DFT results

gas-phase dissociative ionization e⁻ + ZnCl2(thf) → ZnCl(thf) + Cl⁺ + 2 e⁻, thf: tetrahydrofuran
functional: PBE0-D3(BJ)//ωB97X-D3(BJ)
remark: not checked against measurements
thermochemical threshold energy at 0 K: 17.56 eV

L12 Pd3Sn (space group Pm-3m), r2SCAN structure
functional: HSE06 hybrid DFT
ballistic conductance per area (across the (001) plane): 0.208 ×10¹⁵ S/m²
ballistic conductance per area (across the (110) plane): 0.207 ×10¹⁵ S/m²
ballistic conductance per area (across the (111) plane): 0.196 ×10¹⁵ S/m²